| Crystal | Functional | Shortest interatomic distance across the interface [Å] |
|---|---|---|
| cubic ZnS(110) with a cubic C(110) overlayer | r2SCAN+rVV10 | 1.87 |